PBEsol run on Sc3NiAl5 intermetallic [P-62m, hexagonal] finished: bulk modulus = 97 GPa